Computed values

Dy-doped anatase TiO2 with 2 Dy substituting for Ti and 1 oxygen vacancy per 12 formula units, lowest arrangement found, stress-free, space group P1 by DD-PBE0 on r2SCAN+rVV10 geometries (remark: not checked against measurements; the anatase cell is partly reconstructed; 4f levels left out) => calculated energy gap 4.20 eV
the reaction WBr* + H* → W* + HBr* on Si-terminated tetragonal WSi2(112) by RPBE//rev-vdW-DF2 (remark: no saddle was found on the path; the top lies below the separated reactants or products) => barrier along the proposed path, relative to the separately adsorbed reactants 2.90 eV
amorphous SiO2 with 4.1 OH groups/nm², O atom (bonded to O and Si of the surface) of adsorbed atomic O, coverage 0.69 per nm² by r2SCAN ΔSCF on r2SCAN+rVV10 geometries (remark: its lab check passed, but had no case like this; one small patch, and a learned potential made the glass; the surface is metastable, as it has a lower form; a bond of the surface opens; less sure, as electrons probably drifted into a level that the hole pulls down) => BE(O 1s) relative to E_vac of the surface prior to adsorption (single-line experimental calibration) 539.34 eV, O 1s binding energy shift relative to the substrate peak 1.14 eV, ΔBE_final(O 1s) vs. substrate peak -0.50 eV
interstitially incorporated Cu in amorphous GeO2, charge +1, mean over cells' lowest sites by r2SCAN (remark: a learned potential made the glass) => electrons lost by Cu according to Bader charge analysis 0.74 e, net spin moment 0 Bohr magnetons
gas-phase ion-pair formation e⁻ + BCl3(PMe3) → BCl2(PMe3)⁺ + Cl⁻ + e⁻ by ωB97M-V//ωB97X-D3(BJ) (remark: not checked against measurements) => thermodynamic threshold energy at 0 K 6.44 eV
amorphous InGaZnO_x (In/Ga/Zn molar ratio 1/3/6), H on metal at an O vacancy holding one H (charge +1) by r2SCAN (remark: such values missed their lab check, which had only other elements; a learned potential made the glass; some sites include a lasting rearrangement of the glass) => absolute ²H quadrupole coupling constant C_Q, averaged over 12 sites 0.056 MHz, unsigned quadrupolar coupling C_Q of the ²H nucleus, lowest value among 12 sites 0.025 MHz, largest absolute ²H quadrupole coupling constant C_Q among 12 sites 0.088 MHz, SD (1σ) of abs(C_Q) for ²H over 12 sites 0.019 MHz
OH overlayer on Mo(111), 1.2 nm² cell by rev-vdW-DF2 (remark: the surface itself rearranges; at best metastable in rev-vdW-DF2) => φ (coverage 14.1 nm⁻²) 4.17 eV, average QTAIM (Bader) charge per adsorbate at 14.1 nm⁻² -0.58 e
O-site N in amorphous Ga-Zn mixed oxide ([Ga]:[Zn] = 1:1), at an O site originally bonded to Ga at 1.83 Å, Ga at 1.84 Å, Zn at 1.98 Å, Fermi level at the conduction band minimum, against ½N2 and ½O2 by DD-PBE0 (remark: a learned potential made the glass; not checked against measurements, and a related check on crystals missed; a single hole may be bound too weakly; one site in one model) => energy of formation for charge state 0 4.53 eV
the reaction CH3NHCH2CH2* → CH3NHCH2CH* + H* on Ni(111) by r2SCAN+rVV10//rev-vdW-DF2 (remark: the same calculation in rev-vdW-DF2 missed its lab check) => forward activation barrier from the adsorbed reactant 0.45 eV
the gas-phase dissociative electron attachment e⁻ + SiH(OEt) → Si(OEt)⁻ + H by B2GP-PLYP-D3(BJ)//ωB97X-D3(BJ) (remark: not checked against measurements) => thermodynamic threshold energy at 0 K 2.71 eV
AlMe2Cl adsorbed on the bare Au(111) surface, coverage 0.86 per nm², intact by r2SCAN+rVV10 (remark: this method missed its lab check; the real surface's reconstruction is left out) => energy of adsorption from one-half of an isolated [(CH3)2AlCl]2 molecule -0.37 eV
NH2/NH-terminated amorphous Si3N4 (4.3 NH2/nm², 4.3 NH/nm²), reaction N-H* + SiHCl3 → N-SiCl3* + H2, 1.16 nm² cell, gas at 10 Pa by transition-state theory on optB88-vdW//r2SCAN+rVV10 (remark: r2SCAN+rVV10 missed its lab check on sticking probabilities; includes a surface proton's move; its edge-sharing tetrahedra may be unusually reactive; one patch of a glass that a learned potential made; other bonds change too; the slab has a lower form; with estimated vibrations) => common logarithm of the forward reaction rate coefficient (per second, from the adsorbed state) at 250 °C 3.9
Y-doped monoclinic HfO2 (P21/c) with Y on 6.25% of cation sites and charge-compensating vacancies on 1.56% of O sites, clamped to the polar phase's (111) plane at +2% biaxial strain, in its own lowest orientation, one quasi-random Hf30Y2O63 cell by r2SCAN (remark: not checked against measurements) => shortest axis of the pseudocubic unit cell 4.972 angstrom, median of the three pseudocubic lattice parameters 5.136 angstrom, largest pseudocubic lattice parameter 5.321 angstrom
2H-WSe2 [P63/mmc], P-H pair (P(Se)–H(i)), 2H polytype, at the measured lattice, charge 0, C3v symmetry, local vibrational mode: the 3rd highest of 4 by r2SCAN => proportion of the vibrational mode's kinetic energy localised on the phosphorus of the defect 0.84, maximum kinetic energy distribution (KED) fraction among the 3 tungsten atoms 2.38 Å from the defect's phosphorus 0.04, kinetic energy fraction of the mode localized on the 2nd largest contributor of the 3 W neighbors at 2.38 Å from the defect P 0.04, kinetic energy fraction of the mode localised on the 3rd largest contributor of the 3 W neighbours at 2.38 Å from the defect P 0.04, proportion of the vibrational mode's kinetic energy localised on the hydrogen of the defect 0.03, vibration angle of the defect's P atom with respect to the c-axis 0 °
AlN [P63mc], wurtzite structure, under a constant hydrostatic tension of 2 GPa, in tension along [0001], other stresses relaxed, stress and strain counted from the hydrostatic state by RPBE (remark: not checked against measurements) => ideal tensile strength (first maximum of the true stress) 33.1 GPa, engineering strain at the peak of the tensile stress–strain curve 14.3 %
BaCd [Pm-3m] by PBEsol + Boltzmann transport with electron-phonon scattering (remark: the same calculation in r2SCAN missed its lab check) => resistivity due to electron-phonon scattering at 295 K 22.4 μΩ-cm, electron mean free path λ at 295 K, from the ρλ product and the phonon-limited resistivity 6.74 nm
ZrCl4 adsorbed on bare Si(100), with buckled dimers (p(2×2)), coverage 0.85 per nm², intact by r2SCAN+rVV10 (remark: this method missed its lab check; partly dissociated, with a bond stretched by over 18%; at best metastable, as a reacted form is lower in r2SCAN+rVV10) => adsorbate binding energy Eb (more negative = stronger binding) -1.82 eV
Ru [P63/mmc], Cu_Ru at an edge ⟨a⟩ dislocation with a prismatic glide plane, Burgers vector 1/3⟨11-20⟩, line along [0001], glide plane (1-100), one defect per 8.5 Å of line by r2SCAN on PBEsol geometries (remark: this method missed its lab check in other metals) => dislocation binding energy Eb (Eb > 0 means attraction) 0.81 eV
a regular Zn-O bond near the interface of amorphous Al2O3 on amorphous InGaZn4O7, 0.1 Å into the amorphous InGaZn4O7 from interface 2, total charge 0, reaction: Zn-O + H2O → Zn-OH + H-O by r2SCAN (remark: one path at one site in one model; the bonds that change differ from those named; an end point may not be fully relaxed; more than one step, with one saddle converged; not checked against measurements) => barrier for the forward reaction 1.27 eV
S substituting for Ni at the Σ3 (111)[1-10] symmetric tilt grain boundary in CsCl-type NiAl, 1.76 solute atoms per nm² by RPBE (remark: not checked against measurements) => lowest segregation energy relative to the same kind of site in bulk NiAl (negative if bound) -1.31 eV
*SiH3OCH(CH2N(CH3)2)(CH3) → *SiH2OCH(CH2N(CH3)2)(CH3) + *H on δ-Ni2Si(100) (Ni-term., b < a < c) by RPBE//rev-vdW-DF2 (remark: not checked against measurements) => ΔEr (each adsorbed species calculated separately) -0.01 eV
isolated neutral Kr–Te atom pair, lowest electronic state found by scalar-relativistic r2SCAN => HOMO energy at 3.5 Å -5.41 eV, HOMO energy at 3.75 Å -5.45 eV
W [Im-3m], C migration by the interstitial mechanism, path: the lowest for long-range travel by RPBE (remark: the same calculation in PBEsol missed its lab check) => activation volume for migration (positive when the barrier increases with pressure) 1.4 Å³, rate of change of the diffusion barrier with equibiaxial tensile strain in the (110) plane, lowest value over orientations -76 meV/%, biaxial strain sensitivity of the activation energy for migration, (110) plane, tension positive, signed maximum over orientations 58 meV/%, lowest (signed) strain coefficient of the migration energy among orientations, under uniaxial tension along [100] -74 meV/%, maximum strain derivative of the migration barrier over orientations, uniaxial stress along [100] (tensile strain positive) 113 meV/%
amorphous HfO2 on amorphous In3GaZn2O8, O atom (bonded to 1 Ga at 1.86 Å, 1 Zn at 1.99 Å and 2 In at 2.20 to 2.25 Å; 1.7 Å into the amorphous In3GaZn2O8 from the interface) in a stack by PBEsol ΔSCF on HSE06 geometries (remark: atoms' shifts narrowly missed their lab check; one small model of the interface) => oxygen 1s binding energy minus its average over the interior of the amorphous In3GaZn2O8 layer 0.67 eV, initial-state (IS) term of the O 1s core-level shift (CLS) with the mean line inside the amorphous In3GaZn2O8 taken as zero 0.66 eV, final-state term of ΔEB(O 1s) relative to the mean line inside the a-In3GaZn2O8 0.01 eV
gas-phase dissociation AlCl(NMe2)2⁺ → Al(NMe2)2 + Cl⁺ by ωB97M-V//ωB97X-D3(BJ) (remark: not checked against measurements) => energy of dissociation at 0 K 10.43 eV
amorphous Ta2O5 with 4.7 OH per nm², reaction O-[C4H12NSi]* + Hf(NMe2)4 → O-Hf(NMe2)3* + [C4H12NSi]NMe2 (Hf(NMe2)4 = tetrakis(dimethylamido)hafnium) at a full inhibitor layer of bis(dimethylamino)dimethylsilane (bound by SiMe2(NMe2)2 + H* → SiC4H12N* + C2H7N; 3.1 per nm²), less one molecule per cell,, 1.27 nm² cell by ωB97M-V//r2SCAN+rVV10 (remark: not checked against measurements; from a constrained structure, not a true saddle; one patch of a glass that a learned potential made; other bonds change too; the slab has a lower form; the true top may be higher) => ETS relative to the separated reactants 0.21 eV, reaction barrier from the adsorbed state 1.24 eV
clean (110) InP, reaction SiH4(g) → SiH3* + H* (dissociative adsorption; SiH3 goes to the P atom and H to the In atom) at two top atoms that surface each other across a trough (bare In and bare P), 1.47 nm² cell by r2SCAN+rVV10 (remark: this method missed its lab check on barriers) => reaction barrier with respect to the adsorbed initial state 0.40 eV, TS energy relative to isolated reactants 0.04 eV, activation barrier for the reverse reaction 0.39 eV, overall energy barrier (largest rise from any state to a subsequent one) 0.40 eV
amorphous InGaZnO_x (In/Ga/Zn molar ratio 2/1/1), O atom (bonded to 1 In, 1 Ga and 1 Zn; 3.27 Å from the defect) at interstitial H (charge +1; as a hydroxyl; nearest metals In at 2.6 Å, In at 2.7 Å, In at 2.7 Å, Zn at 2.8 Å and Ga at 3.2 Å) by r2SCAN (remark: such values missed their lab check; a learned potential made the glass) => ¹⁷O quadrupolar coupling constant C_Q 6.00 MHz, quadrupolar asymmetry parameter ηQ 0.07
dissociative ionization of gas-phase SiHF2Cl by electron impact to give SiHFCl⁺ + F + 2e⁻ by CCSD(T)//ωB97X-D3(BJ) (remark: not checked against measurements) => thermodynamic threshold energy at 0 K 14.89 eV
phosphosilicate glass with one P to eight Si (modelled as Si32P4O74), reaction Si-O + H2O → Si-OH + H-O of one molecule with one Si-O bond, at one 1.63 Å bond picked for a low transition state, with the attacked Si bonded to 4 O, and the leaving O to 2 Si at an angle of 126° to the bond, in the product by r2SCAN+rVV10 (remark: the glass is a bond-switching model) => partial charge of the attacked silicon from Bader analysis 3.26 e, Bader charge on the leaving O atom -1.48 e, QTAIM charge of the molecule's O atom -1.48 e, Bader charge of the transferred hydrogen 0.67 e
InMe3 adsorbed on bare RuAl(110), coverage 1.00 per nm², intact by r2SCAN+rVV10 (remark: at best metastable, as a reacted form is lower in r2SCAN+rVV10) => net Bader charge of the adsorbate -0.21 e, work function change upon adsorption -0.47 eV
NbO(OH)2-NHNbO(OH)2 + H2O2 reaction (aq, Nb–N cleavage, O–O retained, cluster model of oxidized Nb nitride surface), 3 further explicit waters, etchant at 1 mol/L, a path on which the metal first binds the new group by r2SCAN-D4/SMD//B3LYP-D4 (remark: this method missed its lab check; rough, as its top isn't a saddle; the metal has fewer neighbors than in many solids, so may react far more easily than its film; the metal may hold too few waters; ωB97M-V's barriers on metals are below measured ones; forms with a further bridge, which can be much lower, were left out) => Gibbs free energy of activation ΔG‡ at 25 °C for the greatest climb from the reactants or any previously reached minimum (whether or not on the path) 42.7 kJ/mol, log10(k_Eyring/s⁻¹) per bond at 25 °C with 1 mol/L etchant 5.3